Al2BPAs2 in P3m1, (11-20) surface, 9.4 Å film | HISS+SOC | calculated smallest direct gap 1.493 eV
SnInY₄C₂ in P-6m2, neutral Snᵢ, 32 atoms per supercell | LDA | density of states within about 0.4 eV of the Fermi level 0.429 states/eV per atom
V₂Hf₃Ge₃ in P6₃/mcm, Mo_Hf, 1/12 substitution | HSE06 | density of states within about 0.4 eV of the Fermi level 0.405 states/eV per atom
RuLa₂NaO₆ in P2₁/c, Sr_La, 1/8 substitution | r2SCAN (remark: not the ground state) | calculated widest gap near the Fermi level 0.961 eV | calculated gap between filled and empty levels 0.000 eV
fcc PuH₂, neutral Va_H, in the hydrogen-rich limit, using a cell of 24 atoms | PBEsol (remark: not the ground state) | formation energy 1.1 eV
Ce₂N₂Se(11-20) surface in P-3m1, 5.8 Å thick film | PET-OMat-S+D3(BJ) (machine-learned potential) | surface energy 1.2 J/m²
Ga₂Zn₂Ca₂Sr in R-3m, neutral Gaᵢ, relative to the pure elements, supercell of 28 atoms | PET-MAD-S 1.6 (machine-learned potential) | formation energy -0.5 eV
Cu₆MgO₈ in Fm-3m, neutral Mgᵢ, 30 atoms per supercell | HISS | density of states within about 0.4 eV of the Fermi level 0.289 states/eV per atom
ordered Ba₀.₅Sr₀.₅CuSF in P4mm, neutral Va_Cu, 32 atoms per supercell | r2SCAN (remark: doubtful) | net spin moment of the cell 0.333 μB | largest spin moment on one atom 0.027 μB
Al₄Au₃MgCa₂ in C222, Ge_Al (site 3 of 3), 1/12 substitution | PBEsol (remark: doubtful: it relaxed to a cell whose proportions differ from the given one's by over 8%) | density of states within about 0.4 eV of the Fermi level 0.491 states/eV per atom
MoPt3Pd3 in P63/m | PET-OMAD-S (machine-learned potential) | elastic constant C44 60.12 GPa | Poisson's ratio (Hill average) 0.361 | longitudinal speed of sound in a polycrystal 4.635 km/s | transverse speed of sound in a polycrystal 2.159 km/s | elastic Debye temperature 295.5 K
Y3NiCu2Al3 in P31m | LDA | density of states within about 0.4 eV of the Fermi level 0.751 states/eV per atom
Al₄Cu₃AgTi₄ in Amm2, neutral Al_Ti (next to 1 Ag, 5 Al, 6 Cu and 4 Ti), 36 atoms per supercell | r2SCAN+D3(BJ) (remark: doubtful) | net spin moment of the cell 13.36 μB
rutile IrO₂, Zr_Ir, 1/8 substitution | HSE06 | density of states within about 0.4 eV of the Fermi level 0.330 states/eV per atom
CuPd₃Fe(001) surface in Cmcm, 7.7 Å thick film | vdW-DF-C09 | density of states within about 0.2 eV of the Fermi level 0.795 states/eV per atom | spin polarisation near the Fermi level -63.46 % | largest spin moment on one atom 3.409 μB
NiBa₃O₄ in R-3c | Hartree-Fock | largest spin moment on one atom 1.880 μB